{"compound": "Mg3SeTe2", "space_group": "P3m1", "method": "DFT (LDA)", "electron effective mass m* [m_0]": 0.18}
{"compound": "ordered Sn₀.₅Ge₀.₅O₂", "space_group": "Cmmm, #65", "system": "ε_biax = +1% in the (001) plane", "method": "rigid-ion Morse (force field)", "strain-induced change in total energy [meV per atom]": 3.070, "mean in-plane stress (negative in compression) [GPa]": 4.556}
{"compound": "ordered LiTa₀.₅Nb₀.₅O₃", "space_group": "R3̄, #148", "method": "DFT-PBEsol", "elastic Debye temperature θD [K]": 610.1}
{"compound": "EuNb2O6", "space_group": "P4/mmm", "system": "+1% uniaxial strain along [001]", "method": "DFT-PBEsol", "atomic volume [Å³/atom]": 13.6}
{"compound": "GaAlP2", "space_group": "P3m1", "system": "-2% uniaxial strain along [11-20]", "method": "DFT-PBEsol", "average lateral strain [%]": 0.473}
{"compound": "TiO₂-II", "system": "ε_biax = -0.5% in the (001) plane", "method": "DFT-PBEsol", "strain-induced change in total energy [meV per atom]": 0.705, "mean in-plane stress (negative in compression) [GPa]": -1.856}
{"compound": "Pb₄C₃Ge", "space_group": "Cm, #8", "method": "DFT-PBE", "atomic volume [Å³/atom]": 21.2}
{"compound": "Mo₂AlAgO₈", "space_group": "P2/c, #13", "method": "r2SCAN+rVV10", "calculated Eg^dir [eV]": 2.060}
{"compound": "MnC2O6", "space_group": "P21/c", "system": "+1.2% biaxial strain in the (001) plane", "method": "PBE+D3(BJ)", "magnetic moment [μ_B/atom]": 0.33}
{"compound": "Sn₄Cu₃Au", "space_group": "P2/m, #10", "system": "+1.6% (001) biaxial strain, out-of-plane dimension fixed", "method": "DFT-PBE", "DOS within ~0.2 eV of EF [states/eV per atom]": 0.363, "mean in-plane stress (negative in compression) [GPa]": 2.410}
{"compound": "RhO2", "space_group": "I41/amd", "method": "DFT-r2SCAN", "remark": "doubtful: it includes the strain energy of another functional's geometry", "relative energy (rutile phase = 0) [meV per atom]": 238.7}
{"compound": "B3 AlP", "system": "-3% (110) biaxial strain, out-of-plane dimension fixed", "method": "DFT-PBE", "lowest ω_opt(Γ) (< 0 if imaginary) [1/cm]": 456.4}
{"compound": "SnCuAg₂", "space_group": "P3m1, #156", "method": "SCAN", "remark": "doubtful: it includes the strain energy of another functional's geometry", "E_form [eV per atom]": 0.20}
{"compound": "InGa2AlAs4", "space_group": "Pm", "system": "+0.8% uniaxial strain along [010]", "method": "DFT-PBEsol", "electron effective mass m* [m_0]": 0.03}
{"compound": "14H-SiC", "space_group": "P3m1, #156", "system": "ε_biax = +1.5% in the (101̄0) plane", "method": "HSE06@PBE", "calculated VBM–CBM gap [eV]": 2.54, "observed": "unstrained SiC (4H, P63mc): band gap 3.2 eV (300 K)"}
{"compound": "Ta6Mo", "space_group": "C2/m", "method": "DFT-PBEsol", "shortest Mo–X distance (X in the first shell) [Å]": 2.748, "longest Mo–X distance (X = first-shell neighbor) [Å]": 2.781}
{"compound": "WRuIrCo", "space_group": "Pmmm", "system": "-0.75% uniaxial strain along [100]", "method": "DFT-PBEsol", "atomic volume [Å³/atom]": 13.2}
{"compound": "BiMgCaF", "space_group": "P4/nmm, #129", "method": "DFT-PBEsol", "atomic volume [Å³/atom]": 21.9}
{"compound": "InGaS2", "space_group": "P3m1", "method": "rev-vdW-DF2", "atomic volume [Å³/atom]": 24.1}
{"compound": "Fe2CoNi", "space_group": "P4/mmm", "system": "-2.25% uniaxial strain along [100], other dimensions held", "method": "rev-vdW-DF2", "remark": "doubtful: it includes the strain energy of another functional's geometry", "strain-induced change in total energy [meV per atom]": 9.171}
{"compound": "Al₂NiRu", "space_group": "P4/mmm, #123", "method": "RPBE", "DOS within ~0.2 eV of EF [states/eV per atom]": 0.360, "avg. Fermi velocity vF [10⁵ m/s]": 5.186, "G_VRH [GPa]": 97.09, "aggregate Young's modulus Y (VRH) [GPa]": 244.2, "second-order elastic constant C11 [GPa]": 268.9, "second-order elastic constant C12 [GPa]": 122.6}
{"compound": "CuW", "space_group": "P4/nmm, #129", "system": "constrained to the TiCu lattice", "method": "DFT-r2SCAN", "avg. NN distance rNN [Å]": 2.563, "average of the 14 shortest interatomic distances from the W site [Å]": 2.834}
{"compound": "MgSnCdO₃", "space_group": "Pmm2, #25", "method": "TPSS", "atomic volume [Å³/atom]": 17.9}
{"compound": "Fe₂CuSr₃O₆", "space_group": "P4/mmm, #123", "system": "ε_biax = -1.6% in the (001) plane", "method": "DFT-PBEsol", "atomic volume [Å³/atom]": 12.6}